Calculated properties

Q: What does DD-RSH-CAM give for calcium on the aluminum site (Ca_{Al}) in InAl3P4 (space group P-43m) (ordered alloy) (remark: this charge state isn't settled)?
A: The r_min(Ca–P), charge state q = +1 is 2.71 Å, the magnitude of the Ca displacement from its lattice site for defect charge +1 is 0.30 Å, the r_min(Ca–P), charge state q = 0 is 2.69 Å, the magnitude of the Ca displacement from its lattice site for defect charge 0 is 0.27 Å, the r_min(Ca–P), charge state q = -1 is 2.68 Å and the magnitude of the Ca displacement from its lattice site for defect charge -1 is 0.03 Å.